Simulation summary

[r2SCAN+rVV10] Sr-substituted polar orthorhombic ZrO₂ with Sr on 3.12% of cation sites and 1.56% of the O sites vacant to compensate it, clamped to the polar phase's (001) plane at +3% biaxial strain, in its own lowest orientation, one quasi-random Zr31SrO63 cell: effective coordination number of Sr = 6.2, mean bond length of Sr = 2.465 Å, effective coordination number of Zr = 6.4, mean bond length of Zr = 2.150 Å, effective coordination number of O = 3.2, mean bond length of O = 2.152 Å
[transition-state theory on rev-vdW-DF2//r2SCAN+rVV10] H/O/TiN(111) with a full O layer on the next-layer N sites and an H:O ratio of 1:3, H sitting on O, reaction O-H* + Mo(NMe2)4 → O-Mo(NMe2)3* + HNMe2 (Mo(NMe2)4 = tetrakis(dimethylamido)molybdenum), 0.93 nm² cell, gas at 10 Pa (remark: this method missed its lab check on sticking probabilities; a lower, reacted state exists; from a constrained structure, not a true saddle; with estimated vibrations): Arrhenius activation energy of the reaction from the adsorbed state (250 °C) = 0.22 eV, log10 of the rate constant of the reaction from the adsorbed state in s⁻¹ (250 °C) = 7.8, log10 of the reaction probability per collision (250 °C) = -1.3
[ωB97M-V/SMD//B3LYP-D4] H₃PO₄-promoted aqueous-phase hydrolysis of the Ge-Si linkage in the Ge(SiH₃)(OH)₂-SiH₃ cluster representing SiGe, 3 further explicit waters, etchant at 1 mol/L, direct path with no adduct (remark: this method missed its lab check): Gibbs energy of the reactant complex relative to the separated reactants (25 °C) = 9.1 kJ/mol, Gibbs energy of the first transition state relative to the separated reactants (Ge-O forms, Ge-Si breaks and H transfer, 25 °C) = 174.6 kJ/mol, Gibbs energy of the intermediate relative to the separated reactants (with the bond broken and a new group on the center, 25 °C) = 165.1 kJ/mol, Gibbs energy of the second transition state relative to the separated reactants (H transfer, 25 °C) = 173.4 kJ/mol, Gibbs energy of the product complex relative to the separated reactants (25 °C) = -5.0 kJ/mol
[PBEsol on r2SCAN+rVV10 geometries] Ruddlesden-Popper-type Sr₂HfO₄, (001) film at +2% biaxial strain, space group P42/ncm, the ideal Ruddlesden-Popper cell's axes a ≤ b (remark: not checked against measurements): mean Born effective charge of O along a = -2.57 e, mean Born effective charge of O along b = -2.57 e, mean Born effective charge of O along c = -2.54 e
[HSE06 (relaxed in HSE06)] a-InGaZnO (In:Ga:Zn = 3:2:1) with one O atom replaced by Cl, Fermi level at the conduction band minimum, against ½Cl2 and ½O2 (remark: a learned potential made the glass; not checked against measurements; some of its traps are shallow in r2SCAN, and may ionise in a larger cell): standard deviation over sites of the formation energy (charge -1) = 0.77 eV
[optB88-vdW//rev-vdW-DF2] dissociation of adsorbed Al(N(CH₃)₂)F into adsorbed AlF and N(CH₃)₂ on Al-terminated Al₃Ta(110) (remark: this method puts whole depositions too far uphill): reaction energy (each species adsorbed separately) = 0.67 eV
[r2SCAN+rVV10] bare Ru(0001), reaction Ru(tmm)(CO)3 → Ru(tmm)(CO)2* + CO* (Ru(tmm)(CO)3 = tricarbonyl(trimethylenemethane)ruthenium) at a full inhibitor layer of isopropanol (bound by iPrOH → C3H7O* + ½ H2; 3.8 per nm²), less one molecule per cell,, 1.57 nm² cell (remark: an unconfirmed saddle; the inhibitors move aside, over an unknown barrier): reacting Ru-C distance at the transition state (shorter of two) = 2.41 Å, reacting Ru-C distance at the transition state (longer of two) = 3.41 Å, reacting Ru-Ru distance at the transition state = 2.79 Å
[r2SCAN + Boltzmann transport with a constant mean free path] ScAuAl [No. 190], r2SCAN structure (remark: not checked against measurements): transverse orbital magnetoresistance Δρ/ρ (averaged over three axes, with field times mean free path at 100 T nm) = 3.2 %, transverse orbital magnetoresistance Δρ/ρ (averaged over three axes, with field times mean free path at 1000 T nm) = 40 %, longitudinal orbital magnetoresistance Δρ/ρ (averaged over three axes, with field times mean free path at 100 T nm) = 0.89 %, longitudinal orbital magnetoresistance Δρ/ρ (averaged over three axes, with field times mean free path at 1000 T nm) = 8.3 %